Calculated properties

Crystal  Symmetry  Functional  Result
ScHf3Zr3N8  R-3m, no. 166  r²SCAN  average atomic basin volume of scandium from Bader analysis 8.0 Å3; average atomic basin volume of hafnium from Bader analysis 10.9 Å3; average atomic basin volume of zirconium from Bader analysis 11.3 Å3; average atomic basin volume of nitrogen from Bader analysis 13.7 Å3
SnIBr  P3m1  r2SCAN+rVV10  average atomic basin volume of tin from Bader analysis 24.5 Å3; average atomic basin volume of iodine from Bader analysis 47.1 Å3; average atomic basin volume of bromine from Bader analysis 39.0 Å3
MnZn5  Cmmm, no. 65  r²SCAN  average atomic basin volume of manganese from Bader analysis 12.8 Å3; average atomic basin volume of zinc from Bader analysis 14.2 Å3
LaIr6Ge6  P6/mmm, no. 191  r²SCAN  average atomic basin volume of lanthanum from Bader analysis 18.9 Å3; average atomic basin volume of iridium from Bader analysis 18.3 Å3; average atomic basin volume of germanium from Bader analysis 14.1 Å3
Cs2SrMgI6  Fm-3m, no. 225  r2SCAN+rVV10  average atomic basin volume of cesium from Bader analysis 44.6 Å3; average atomic basin volume of strontium from Bader analysis 19.4 Å3; average atomic basin volume of magnesium from Bader analysis 6.4 Å3; average atomic basin volume of iodine from Bader analysis 54.9 Å3
Rb3BeH5  I4/mcm, no. 140  r²SCAN  average atomic basin volume of rubidium from Bader analysis 28.5 Å3; average atomic basin volume of beryllium from Bader analysis 2.3 Å3; average atomic basin volume of hydrogen from Bader analysis 15.5 Å3
CuIn5Se8  C2, no. 5  r2SCAN+rVV10  average atomic basin volume of copper from Bader analysis 15.6 Å3; average atomic basin volume of indium from Bader analysis 21.0 Å3; average atomic basin volume of selenium from Bader analysis 32.9 Å3
MgHf2Zn6  P6/mmm, no. 191  r²SCAN  average atomic basin volume of magnesium from Bader analysis 6.4 Å3; average atomic basin volume of hafnium from Bader analysis 15.7 Å3; average atomic basin volume of zinc from Bader analysis 18.5 Å3
CsBiTeO6  P312, no. 149  r²SCAN  average atomic basin volume of cesium from Bader analysis 37.5 Å3; average atomic basin volume of bismuth from Bader analysis 13.3 Å3; average atomic basin volume of tellurium from Bader analysis 8.9 Å3; average atomic basin volume of oxygen from Bader analysis 16.9 Å3
Th2Al2C3  Pnnm, no. 58  r²SCAN  average atomic basin volume of thorium from Bader analysis 19.6 Å3; average atomic basin volume of aluminum from Bader analysis 9.0 Å3; average atomic basin volume of carbon from Bader analysis 17.8 Å3
Mo3Al8  C2/m  r²SCAN  average atomic basin volume of molybdenum from Bader analysis 27.3 Å3; average atomic basin volume of aluminum from Bader analysis 10.3 Å3
K4U3TiS8  R-3m, no. 166  r2SCAN+rVV10  average atomic basin volume of potassium from Bader analysis 20.6 Å3; average atomic basin volume of uranium from Bader analysis 20.8 Å3; average atomic basin volume of titanium from Bader analysis 12.1 Å3; average atomic basin volume of sulfur from Bader analysis 30.9 Å3